Simulation summary

β-Si3N4(0001) with NH2 and NH coverages of 6.0 and 6.0 nm⁻², band of the symmetric N-H stretch of weakly hydrogen-bonded NH2 bonded to Si (3 modes per cell) at the reacting site after the step N-H* + SiMe3(NMe2) → N-SiMe2(NMe2)* + CH4, 1.5 nm² supercell by DFT (PBEsol) (remark: not checked against measurements; the product may have lower forms; rough, from few k-points) -> infrared intensity (per cell, summed over both in-plane directions) 490 km/mol
α-cristobalite SiO2(101) with 4.9 single silanols per nm², band of the bend of OH bonded to Si (mixed with the motion of the slab's own bonds; Si-O stretch of OH bonded to Si; the higher in wavenumber of 2 such; 3 modes per cell) at the reacting site before the step O-H* + Mo(NtBu)2(NMe2)2 → O-Mo(NtBu)2(NMe2)* + HNMe2, 1.6 nm² cell by DFT (PBEsol) (remark: not checked against measurements) -> infrared intensity (per cell, field normal to the surface) 31 km/mol
Si(100)-(2×1), with one H on each dimer atom, band of the skeletal bend at N bonded to two C and Hf (mixed with the skeletal bend at Hf bonded to three N and Si; Hf-N stretch of N bonded to two C and Hf; the lower in wavenumber of 2 such; one mode per cell) at the reacting site after the step Si-H* + Hf(NEtMe)4 → Si-Hf(NEtMe)3* + HNEtMe, 1.2 nm² cell by DFT (PBEsol) (remark: not checked against measurements; the product may have lower forms) -> infrared intensity (per cell, field normal to the surface) 1.3 km/mol
Ge(001)-(2×1) surface covered with adsorbed hydrogen, band of the bend of GeH bonded to two Ge (mixed with the bend of H bonded to two Ge; the lower in wavenumber of 2 such; one mode per cell) at the reacting site after the step H* + H* → H2(g) (with both atoms from the first of two neighbouring top atoms that aren't dimerised (GeH-H and GeH-H); each site atom also has an outer H), 2.6 nm² supercell by r2SCAN+rVV10 (remark: not checked against measurements; this method's intensities are noisy on Si and Ge, and weak ones by twofold or more; the product may have lower forms) -> infrared intensity (per cell, field normal to the surface) 0.0 km/mol
hydroxylated (-111) surface of monoclinic HfO2 with 2.3 terminal OH/nm² and 2.3 bridging OH/nm², band of the O-H stretch of OH bonded to Hf (2 modes per cell) at the reacting site before the step Mo(CO)6 → Mo(CO)5* + CO, 1.3 nm² supercell by DFT (PBEsol) (remark: not checked against measurements) -> infrared intensity (per cell, field normal to the surface) 21 km/mol